We ran r2SCAN+D3(BJ) on the neutral Ti vacancy (site 2 of 3) in RuMo4Ti3N8 (#8) (32-atom cell) and found that its electronic density of states near the Fermi level (within about 0.4 eV) is 0.325 states/eV per atom. When the neutral N vacancy (site 3 of 3) in ordered Hf0.25Ti1.75N (#44) (36-atom cell) is calculated with mBEEF, the electronic density of states near the Fermi level (within about 0.4 eV) is 0.537 states/eV per atom. When a Ga-for-In substitution in SnInCu (#216) (25% Ga) is calculated with HSE06 (remark: doubtful), the electronic density of states near the Fermi level (within about 0.4 eV) is 0.286 states/eV per atom. We ran HSE06 on the neutral O interstitial in AlPd6Ta (#123) (32-atom cell) and found that its electronic density of states near the Fermi level (within about 0.4 eV) is 0.171 states/eV per atom. We ran r2SCAN+SOC on a neutral Zr-on-Y antisite in YZrB4 (P6/mmm) (24-atom cell) and found that its electronic density of states near the Fermi level (within about 0.4 eV) is 0.178 states/eV per atom. We ran r2SCAN on an Ag-for-Zn substitution (site 1 of 3) in AlZn3Ca2 (#8) (8.33% Ag) and found that its electronic density of states near the Fermi level (within about 0.4 eV) is 0.450 states/eV per atom. We ran r2SCAN on neutral antisite Y on the Ir sublattice in Ir4YSr (#216) (24-atom cell) and found that its electronic density of states near the Fermi level (within about 0.4 eV) is 0.666 states/eV per atom. When the neutral Ga vacancy (site 2 of 5) in Ga5InN5Sb (#156) (36-atom cell) is calculated with r2SCAN+SOC, the electronic density of states near the Fermi level (within about 0.4 eV) is 0.102 states/eV per atom. We ran r2SCAN+SOC on the neutral N vacancy (next to 3 Ta and 3 W) in WTa2N3 (#187) (24-atom cell) and found that its electronic density of states near the Fermi level (within about 0.4 eV) is 0.226 states/eV per atom. When neutral antisite vanadium on the Nb sublattice (site 2 of 2) in NbVO4 (#8) (36-atom cell) is calculated with HSE06, the electronic density of states near the Fermi level (within about 0.4 eV) is 0.034 states/eV per atom, the spin polarisation near the Fermi level is 88.23 %, the total magnetization of the cell is 12 Bohr magnetons and the maximum spin magnetic moment on a single atom is 1.539 Bohr magnetons. When TiMo2NbSe8 (Pmm2) is calculated with rev-vdW-DF2, the electronic density of states near the Fermi level (within about 0.4 eV) is 0.601 states/eV per atom. We ran SOGGA on Te (#221) and found that its electronic density of states near the Fermi level (within about 0.4 eV) is 0.567 states/eV per atom. We ran r2SCAN on W6Ti (#166) and found that its electronic density of states near the Fermi level (within about 0.4 eV) is 0.448 states/eV per atom. We ran v2-sregTM on ε-Ti2N and found that its electronic density of states near the Fermi level (within about 0.4 eV) is 0.496 states/eV per atom. When a neutral Li interstitial in VSn4S5Se5 (P3m1) (45-atom cell) is calculated with BEEF-vdW, the electronic density of states near the Fermi level (within about 0.4 eV) is 0.317 states/eV per atom and the spin polarisation near the Fermi level is 48.50 %. We ran MS-B86bl on ZnNiCoZr (#216) and found that its electronic density of states near the Fermi level (within about 0.4 eV) is 0.719 states/eV per atom. When Ru2NdSi2 (#139) is calculated with LDA+U+SOC, the electronic density of states near the Fermi level (within about 0.4 eV) is 0.508 states/eV per atom, the maximum spin magnetic moment on a single atom is 2.812 Bohr magnetons and the max. abs. orbital moment on a single atom is 4.142 Bohr magnetons. In the lab, it shows an ordered moment of 3.23 μB (for Nd, amplitude of sine-wave modulation, below 26 K, neutron diffraction). When an Ag-for-Pd substitution in δ-Al3Pd2 (5.56% Ag) is calculated with r2SCAN, the electronic density of states near the Fermi level (within about 0.4 eV) is 0.221 states/eV per atom. We ran r2SCAN on Cu4NaSeS3 (#156) and found that its electronic density of states near the Fermi level (within about 0.4 eV) is 0.263 states/eV per atom. We ran HSE06 on an Al-for-Fe substitution in SnFe2Ba3O9 (#123) (1 in 4) and found that its electronic density of states near the Fermi level (within about 0.4 eV) is 0.033 states/eV per atom, its spin polarisation near the Fermi level is 26.68 %, its total magnetization of the cell is 11 Bohr magnetons and its maximum spin magnetic moment on a single atom is 3.926 Bohr magnetons. When Nb16Hf2C15 (#1) (far pair) is calculated with r2SCAN, the electronic density of states near the Fermi level (within about 0.4 eV) is 0.302 states/eV per atom. When LaAuAl3Ga3 (P4mm) is calculated with LAK, the electronic density of states near the Fermi level (within about 0.4 eV) is 0.234 states/eV per atom. When the neutral Al vacancy (next to 4 Cu) in Al10Cu2Pt3 (#139) (30-atom cell) is calculated with PBEsol, the electronic density of states near the Fermi level (within about 0.4 eV) is 0.389 states/eV per atom. We ran mTASK on Al2Zr2Hf2C5 (#8) and found that its electronic density of states near the Fermi level (within about 0.4 eV) is 0.283 states/eV per atom.